First-principles data

compound, space group, functional, result
CaLaCo2, Amm2, r2SCAN, calculated band gap 0.0 eV
Ca2IrCu, Amm2, r2SCAN, dip position in the reflection spectrum 430 nm; reflectance at the dip 43 %